compound	space group	case	functional	remark	result
hydroxylated m-ZrO2(001) at a bridging OH coverage of 7.5 nm⁻²	-	N atom (in C6H16HfN2; bonded to 2 C and Hf) of the adsorbed product of the step O-H* + O-Hf(NEtMe)3* → (O)2Hf(NEtMe)2* + HNEtMe (earlier: Hf(NEtMe)4 binds at O-H and loses NEtMe as HNEtMe), θ = 0.93 nm⁻²	PBEsol ΔSCF on r2SCAN+rVV10 geometries	not checked against measurements; the product may have lower forms	N 1s binding energy shift vs. N bound to 2 C and Hf in gaseous TEMAH -0.21 eV
wurtzite aluminum nitride	-	S_N-Zr_Al, charge 0, spin 1, about C3v symmetry, nucleus: N with 4 Al at 1.92 to 1.96 Å and 1 Zr at 2.46 Å, 2.46 Å from the atom with the most spin	r2SCAN on HSE06 geometries	in a test radical the isotropic part was over 25% off the all-electron value	isotropic part of the nitrogen-14 hyperfine tensor 0.19 MHz; nitrogen-14 anisotropic hyperfine parameter (A∥ − a)/2 -0.63 MHz
gas-phase proton-transfer reaction NbCl4F + HF → NbCl3F2 + HCl	-	-	transition-state theory with Eckart tunneling on ωB97M-V//ωB97X-D3(BJ)	this method missed its lab check on rates	log10 of the ratio of reaction rate to collision rate at 100 °C in the high-pressure limit -3.9; log10 of the ratio of reaction rate to collision rate at 200 °C in the high-pressure limit -3.9; log10 of the ratio of reaction rate to collision rate at 300 °C in the high-pressure limit -3.8; log10 of the ratio of reaction rate to collision rate at 400 °C in the high-pressure limit -3.8
Ru(0001) with 0.25 ML of O in hcp hollows, (2×2)	-	band of the in-plane vibration of H bonded to three Ru (the higher in wavenumber of 2 such; one mode per cell) at the reacting site after the step Pt(MeCp)Me3 → C9H15Pt* + H* (Pt(MeCp)Me3 dissociates at a C-H bond of the ring's methyl), in-plane cell area of 1.0 nm²	rev-vdW-DF2	such values missed their lab check in r2SCAN+rVV10; the product may have lower forms	harm. freq. 837 1/cm
Si0.5Ge0.5(100)-(2×1) with one H on each dimer atom, then H replaced by F at 1.6 per nm²	-	recoil ejection of SiF from the surface, one trajectory at a recoil energy of 7.872 eV, collective outward-normal kick to SiF, 1 Si-Si and 2 Si-Ge surface bonds, Si 1.55 Å below the highest atom, 1.22 nm² cell, 0 K	r2SCAN molecular dynamics	-	magnetisation integrated within the SiF group's atomic spheres at t = 107.8 fs 0.17 μ_B; magnetisation integrated within the SiF group's atomic spheres at t = 136.3 fs 0.22 μ_B; magnetisation integrated within the SiF group's atomic spheres at t = 170.8 fs 0.24 μ_B
a-Ga2O3	-	O atom (bonded to 3 Ga at 1.82 to 1.94 Å), defect-free, melt-quenched sample 5	LAK on r2SCAN geometries	such values missed their lab check; a learned potential made the glass	¹⁷O NMR quadrupolar coupling parameter C_Q 5.27 MHz
the reaction Ir(cod)(Cp)* → Ir(cyclo[CCHCHCHCH])(cod)* + H* on Ir(211) precovered with 7.7 CO per nm²	-	1.82 nm² cell, cod: 1,5-cyclooctadiene	rev-vdW-DF2	this method missed its lab check on clean surfaces' barriers; the saddle has no imaginary mode on a rigid slab; the barrier may be too low, as DFT didn't follow the whole path; the clean surface was searched harder than the layer; it binds differently on the clean surface; the clean surface's value is doubtful	ΔE_TS relative to the clean surface (gas-phase reference for both) 2.04 eV
InAlP2 (space group P-4m2) with 12.5% of the Al atoms replaced by Be (1.4×10²¹ cm⁻³)	-	periodically doped ordered alloy, neutral impurities, r2SCAN cell parameters from before doping, excluding SOC	TASK on r2SCAN geometries	not checked against measurements	hole–dopant scattering potential (rms matrix element × cell volume) for states 0.78 Å⁻¹ apart and 0.21 eV from the band edge 36 eV Å³
ZrO2:Ga (12.5 cat%) in the monoclinic P21/c phase with compensating V_O on 3.12% of sites	-	coherent with the (111) plane of the polar phase at +2% biaxial strain, in its own most stable orientation, one SQS supercell (Zr28Ga4O62)	r2SCAN+rVV10	not checked against measurements; the polar phase is strongly distorted	energy relative to the polar o-phase (Pca2_1) film 11.2 meV per formula unit
HfS2 (P-3m1) with Nb replacing 4.17% of the Hf atoms, i.e. 6.2×10²⁰ Nb atoms per cm³	-	bulk layered crystal, periodic array of neutral dopants, at the undoped r2SCAN+rVV10 lattice, site symmetry 2/m, no spin-orbit coupling	LAK on r2SCAN+rVV10 geometries	not checked against measurements; another form is close in energy, and other methods may prefer it	Nb character at the bottom of the conduction band 24 %; difference in conduction band edge energy between spin channels (minority minus majority) 0.073 eV
Si(110) with a single hydrogen atom chemisorbed on each first-layer silicon atom	-	etch step (*Si)(*SiH)2SiH + H(g) → Si-H-Si, with the radical bridging the two atoms whose bond has parted (H• breaking the Si-Si chain bond), simulation cell of 1.25 nm²	HSE06-D3(BJ)//r2SCAN+rVV10	its k-points omit Γ, so the gap may be too wide	computed initial thin-slab band gap including surface states 2.51 eV; energy of the highest occupied state of the initial slab, referenced to vacuum -5.54 eV; lowest unoccupied level of the slab relative to the vacuum level before reaction -3.03 eV; computed gap between the highest occupied and lowest unoccupied levels of the thin slab, surface states included, after the step and loss of any gaseous product 0.88 eV; E_HOMO − E_vac of the slab (after the step, any gaseous product desorbed) -4.04 eV; lowest unoccupied orbital energy ε_LUMO of the slab relative to E_vac (post-step, any volatile product removed) -3.16 eV
bare Cu(111)	-	surface Cu atom (bonded to 9 Cu, and to N of the adsorbate; level with the adsorbate-free surface's top heavy atom) beside intact adsorbed Co(CO)3(NO), coverage 1.14 per nm²	r2SCAN on r2SCAN+rVV10 geometries	-	Q_Bader of Cu (ground state) 0.17 e; Bader charge of Cu with the core hole (hole charge included) 0.64 e
α-cristobalite SiO2(101) with 4.9 Q³ silanols/nm²	-	Sb atom (in C10H28GeO2SbSi2; bonded to 2 Si and Ge) of the adsorbed product of the step O-Ge(OEt)3* + Sb(SiMe3)3 → O-Ge(OEt)2(Sb(SiMe3)2)* + SiMe3(OEt) (earlier: Ge(OEt)4 binds at O-H and loses OEt as EtOH), θ = 0.61 nm⁻²	r2SCAN on r2SCAN+rVV10 geometries	the product may have lower forms	Q_Bader of Sb (ground state) -0.27 e
MgSiO3 (amorphous)	-	reaction Mg-O + NH3 → Mg-NH2 + H-O of one molecule with one Mg-O bond, one representative site: d(Mg–O) = 2.19 Å, attacked Mg neighbors 6 O, leaving O neighbors 1 Si + 3 Mg, ∠Mg–O–X = 90°, 90°, 99° from this bond	rev-vdW-DF2 on r2SCAN+rVV10 geometries	the same calculation in r2SCAN+rVV10 missed its lab check on reaction energies; a learned potential made the glass; other bonds change too; the search is unsure in glasses with a metal	ΔE_rxn (vs. free molecule + empty glass, negative = favourable) 1.25 eV
amorphous Ga-Zn oxide (Ga:Zn = 1:1)	-	Zn atom (neighbours O at 1.92, 1.94 and 2.08 Å; H at 1.59 Å; nearest metal Zn at 2.83 Å; 1.59 Å from the defect) at interstitial H (charge -1; as H on metal; nearest metals Zn at 1.6 Å, Zn at 1.8 Å, Ga at 3.1 Å, Ga at 3.1 Å and Zn at 3.3 Å)	DFT-r2SCAN	not checked against measurements; a learned potential made the glass; usually not the lowest form at this charge; without the cell's charged background, about 0.2 eV higher per unit of positive charge; with the core hole its sign may differ	Zn 1s binding energy shift without final-state effects, relative to the Zn average in the defect-free film 0.20 eV; initial-state Zn 1s core-level shift (CLS) from the same atom's binding energy in the pristine structure 0.10 eV
Si3N4 on Si(111)	-	N atom (bonded to 3 Si at 1.76 to 1.77 Å; 3.4 Å from the defect's centre; 0.7 Å into the amorphous Si3N4 from the interface) at an N vacancy (charge 0; spin moment 1 μB; 1.2 Å into the amorphous Si3N4 from the interface) in a stack	HSE06 ΔSCF	atoms' shifts narrowly missed their lab check; one small model of the interface; the mean of any spin-split line	ΔBE (N 1s, same atom, with defect minus without) -0.22 eV
HfSiO4	I41/amd	Fe on Si's site	DFT-r2SCAN	-	net atomic charge of Fe from Bader analysis, defect charge state +2 1.92 e; net atomic charge of Fe from Bader analysis, defect charge state +1 1.89 e; net atomic charge of Fe from Bader analysis, defect charge state 0 1.84 e; net atomic charge of Fe from Bader analysis, defect charge state -1 1.77 e; net atomic charge of Fe from Bader analysis, defect charge state -2 1.39 e; net atomic charge of Fe from Bader analysis, defect charge state -3 1.04 e
heavily doped β-Ga2O3 (C2/m) in which B occupies 1.67% of the Ga positions (N_B = 6.3×10²⁰ cm⁻³)	-	ordered neutral dopants, site CN = 4 (O neighbors), undoped-host lattice (r2SCAN), site sym. m, w/o SOC	TASK on r2SCAN geometries	the same calculation in HSE06 missed its lab check; another form is close in energy, and other methods may prefer it; other states lie between the host-like edges	computed doping-induced band gap change between the host-like band edges 0.017 eV
rock-salt lead selenide	-	Sb_Se	r2SCAN+rVV10 with HSE06 band edges + a hydrogenic model with r2SCAN's band mass	spin-orbit coupling matters here, and is left out; this method missed its lab check	(0/-) acceptor level above the valence band 0.00 eV; (0/-) acceptor level below the conduction band 0.72 eV
gas-phase protolytic ligand exchange between Al(CH3)2Cl and HN(CH3)2 forming Al(N(CH3)2)(CH3)Cl and CH4	-	-	CCSD(T)//ωB97X-D3(BJ)	-	reaction enthalpy ΔH_r (298 K) -98.3 kJ mol⁻¹
amorphous oxide with a metal composition of In:Ga:Zn = 3:2:1	-	In atom (bonded to 6 O at 2.13 to 2.29 Å), defect-free, melt-quenched sample 5	r2SCAN with semicore states	such values missed their lab check, which had only other elements; a learned potential made the glass	¹¹⁵In nuclear quadrupole coupling constant (C_Q) -177 MHz
AlCl3 adsorbed on the mixed aluminum/scandium-terminated (111) face of Al3Sc already covered with 8.6 chlorine atoms per square nanometer	-	in-plane cell area 1.16 nm²	optB88-vdW//rev-vdW-DF2	the same calculation in rev-vdW-DF2 missed its lab check on clean surfaces; an adsorbed state may be short-lived; it binds differently on the clean surface	ΔE_ads relative to the clean surface (positive = weaker adsorption) 1.35 eV
first transition state in the aqueous cleavage of the Si-Ge bond of Si(GeH3)(OH)2-GeH3 (a cluster model of SiGe) by HF with HCl	-	3 further explicit waters, etchant at 1 mol/L, its parts already together, associative path; at this point: Si-F forms and H transfer	ωB97M-V/SMD//B3LYP-D4	-	central Si atomic charge (IAO) 1.08 e; IAO partial charge of the leaving germanium atom 0.20 e
α-Ga2O3 (R-3c) with Ce on 6.25% of the Ga sites (2.6×10²¹ cm⁻³)	-	periodic array of neutral dopants, at the undoped r2SCAN lattice, no spin-orbit coupling	LAK on r2SCAN geometries	not checked against measurements	computed undoped band-gap energy E_g0 3.833 eV